DFT results

According to r2SCAN meta-GGA, trigonal Nb3Si5C8 [P3m1] has a volume of 11.8 Å³ per atom.
At the DFT (PBEsol) level, orthorhombic Nb-Ga compound Nb3Ga4 [Immm] shows a calculated band gap of 0.00 eV.
At the r2SCAN meta-GGA level, Zr3Pd4In2 [P-3m1] (at 9 GPa) shows a lattice constant a of 4.560 Å, a lattice constant c of 8.649 Å, a density of 9.905 g/cm³, a mean distance to the nearest neighbour of 2.722 Å, a shortest distance from Zr to its first shell of neighbours of 2.727 Å and a longest distance from Zr to its first shell of neighbours of 3.355 Å.
According to rVV10, cubic Kr (krypton) [Im-3m] (remark: doubtful: two programs disagree under rVV10) has a hole mass (harmonic mean over directions) of 1.680 m_e.
At the DFT (PBEsol) level, tetragonal Rb3TcO4 (rubidium technetium oxide) [I-42m] (+2% uniaxial strain along [100]) shows a volume of 20.8 Å³ per atom.
At the DFT (PBEsol) level, trigonal ordered In0.5Sc0.5N [P-3m1] (P-3m1 order with 25% unlike pairs) shows an energy relative to the P-3m1 order with 50% unlike pairs of -9.718 meV/atom.
At the r2SCAN meta-GGA level, orthorhombic Sc-Co-Al-Ga compound ScCoAlGa [Cmc21] shows a volume of 15.5 Å³ per atom.
According to r2SCAN+rVV10, SrAg3Al2 [P6/mmm] (-1.5% uniaxial strain along [0001]) (remark: doubtful) has an energy relative to the unstrained cell of 1.871 meV/atom.
According to DFT (PBEsol), NaLaHf2O6 [R3] has a mean electron effective mass of 1.45 electron masses.
According to DFT-LDA, hexagonal Zr-Mn-Ga-Sn compound ZrMn6GaSn5 [P-6m2] has a density of states within about 0.4 eV of the Fermi level of 0.601 states/eV per atom, a spin polarisation near the Fermi level of -3.75 % and a largest spin moment on one atom of 2.432 μB.
According to r2SCAN meta-GGA, monoclinic Fe-Pt-Ni compound FePt2Ni6 [C2/m] has a lattice constant a of 8.190 Å, a lattice constant b of 3.596 Å, a lattice constant c of 7.697 Å, a density of 12.39 g/cm³, a mean distance to the nearest neighbour of 2.461 Å and a β of the conventional cell of 109.3 °.
According to r2SCAN meta-GGA, trigonal Mg-Hf-Rh compound Mg3HfRh8 [P3m1] (remark: doubtful: it includes the strain energy of another functional's geometry) has a formation energy of -0.42 eV per atom.